## Pb3Si5 [P3m1, #156]
PET-MAD-S 1.6 (machine-learned potential) results
lowest zone-center optical phonon frequency (negative if imaginary): 23.70 cm-1

## hcp Sc [P63/mmc, #194]
GGA-PBEsol results
lowest zone-center optical phonon frequency (negative if imaginary): 136.7 cm-1

## ordered Bi2S1.5Te1.5 [P2/m, #10]
MACE-MPA-0+D3(BJ) (machine-learned potential) results
lowest zone-center optical phonon frequency (negative if imaginary): 33.58 cm-1

## FeTeS [Pmn21, #31], shear strain of +6.75% between the [001] and [100] directions
GGA-PBE results
lowest zone-center optical phonon frequency (negative if imaginary): 120.4 cm-1

## ordered Sc0.5In0.5N [P4/mmm, #123]
GGA-PBE results
lowest zone-center optical phonon frequency (negative if imaginary): 145.2 cm-1

## tetragonal WO3 [P4/nmm, #129], (001) plane strained biaxially by +1.5%
GGA-PBEsol results
lowest zone-center optical phonon frequency (negative if imaginary): -242.9 cm-1

## Tl2PBr [P4/mmm]
SevenNet-0 (machine-learned potential) results
lowest zone-center optical phonon frequency (negative if imaginary): -90.62 cm-1

## NaZnAs [P4/nmm, #129], +2.25% equibiaxial strain in (001), other strain components zero
GGA-PBE results
lowest zone-center optical phonon frequency (negative if imaginary): 42.64 cm-1

## CsBiZr2O6 [P4/mmm, #123]
SevenNet-l3i5 (machine-learned potential) results
lowest zone-center optical phonon frequency (negative if imaginary): -166.3 cm-1

## Al2SbAs [Pmn21]
DFT-LDA results
lowest zone-center optical phonon frequency (negative if imaginary): 58.24 cm-1

## 2H-WSe2
r2SCAN+D3(BJ)-ATM results
lowest zone-center optical phonon frequency (negative if imaginary): 20.38 cm-1

## Ca3Ag3P2Sb [P-6, #174], lattice fixed to that of Ca3Ag3P2As
PET-OMat-S (machine-learned potential) results
lowest zone-center optical phonon frequency (negative if imaginary): 68.98 cm-1

## HfSnSi2O8 [Pmmm, #47]
GGA-PBEsol results
lowest zone-center optical phonon frequency (negative if imaginary): -210.1 cm-1
average ε∞: 4.254
mean long-wavelength refractive index: 2.062

## Ag2GeO2 [C2/c, #15]
MACE-MPA-0 (machine-learned potential) results
lowest zone-center optical phonon frequency (negative if imaginary): 28.64 cm-1

## L12 FePt3 [Pm-3m]
DFT-LDA results
remark: not the ground state
lowest zone-center optical phonon frequency (negative if imaginary): 114.0 cm-1

## Ga3AlP3Sb [Pmm2, #25]
PET-OMAD-S (machine-learned potential) results
lowest zone-center optical phonon frequency (negative if imaginary): 59.73 cm-1

## Al2O3 [R3m, #160], (0001) plane strained biaxially by +1.5%
SevenNet-l3i5 (machine-learned potential) results
lowest zone-center optical phonon frequency (negative if imaginary): 210.2 cm-1

## Ga4TeSe3 [P3m1]
PET-OMat-S+D3(BJ) (machine-learned potential) results
lowest zone-center optical phonon frequency (negative if imaginary): 19.06 cm-1

## ordered Sn0.4Ge0.3Si0.3 [R3m, #160]
GGA-PBE results
lowest zone-center optical phonon frequency (negative if imaginary): 32.80 cm-1

## ordered Zr0.5Ti0.5N [P-6m2, #187], +1.5% equibiaxial strain in (0001), other strain components zero
PET-MAD-S 1.6 (machine-learned potential) results
lowest zone-center optical phonon frequency (negative if imaginary): 194.4 cm-1

## zincblende GaAs [F-43m, #216], shear strain of +3% between the [110] and [001] directions
DFT-LDA results
lowest zone-center optical phonon frequency (negative if imaginary): 269.0 cm-1

## WC-type HfS
r²SCAN results
lowest zone-center optical phonon frequency (negative if imaginary): 301.5 cm-1

## TaMo4CN4 [P-6m2, #187]
PET-OMAD-S (machine-learned potential) results
lowest zone-center optical phonon frequency (negative if imaginary): 77.14 cm-1

## ordered PbS0.5Se0.5 [P4/nmm, #129]
DFT-LDA results
lowest zone-center optical phonon frequency (negative if imaginary): 29.56 cm-1